Calculated properties

Compound; Symmetry; experiment; Functional; Result
rhombohedral BNH2; R3m; BNH2 (tetragonal, P41212): density = 1.115 g/cm³ (115 K, calculated from lattice parameters); r²SCAN+rVV10; "density 1.73 g/cm³; energy above competing phases 47 meV/atom; cohesive energy 4.60 eV/atom"
Ti3Tc; Fm-3m; -; r2SCAN; "density 6.28 g/cm³; energy above competing phases 81 meV/atom; cohesive energy 5.32 eV/atom; states at Fermi level 1.07 per eV per atom"
hexagonal NaPtIn; P-62m; -; PBE; "density 8.45 g/cm³; energy above competing phases -20 meV/atom; cohesive energy 3.33 eV/atom; states at Fermi level 0.33 per eV per atom"
orthorhombic Cs3Tl4Ca2Cl11; Imm2; -; r²SCAN+rVV10; "density 4.20 g/cm³; cohesive energy 3.53 eV/atom"
hexagonal WBeB; P63/mmc; -; PBEsol; "density 12.32 g/cm³; states at Fermi level 0.26 per eV per atom"
trigonal Hf4Zr4N; P-3m1; -; r2SCAN; "density 9.83 g/cm³; energy above competing phases 52 meV/atom; cohesive energy 6.32 eV/atom; states at Fermi level 0.73 per eV per atom"
tetragonal Cs2PtI4; P42/mnm; -; r²SCAN+rVV10; "density 4.75 g/cm³; energy above competing phases 74 meV/atom; cohesive energy 2.99 eV/atom"
rhombohedral BaPbS2; R-3m; -; r²SCAN+rVV10; "density 5.78 g/cm³; energy above competing phases 20 meV/atom; cohesive energy 4.41 eV/atom"
tetragonal Ti2Cu2Ga; P4/mbm; -; r2SCAN; "density 6.72 g/cm³; cohesive energy 4.21 eV/atom; states at Fermi level 0.439 per eV per atom"
tetragonal Hg2SnF6; I4/mmm; -; r2SCAN; "density 7.88 g/cm³; cohesive energy 2.90 eV/atom"
trigonal KYCu2P2; P-3m1; -; r2SCAN; "density 4.37 g/cm³; cohesive energy 4.12 eV/atom; states at Fermi level 0.17 per eV per atom"
orthorhombic AgPd3O3; Pmm2; -; r2SCAN; "density 8.48 g/cm³; energy above competing phases 140 meV/atom; cohesive energy 3.75 eV/atom; states at Fermi level 0.54 per eV per atom"